{"compound": "Al2Ga3InN6", "space_group": "C222", "system": "-1% biaxial strain parallel to (001)", "method": "r2SCAN", "maximum distance from N to its first-shell neighbors [Å]": 2.110, "strain component in the direction normal to (001) [%]": 1.094}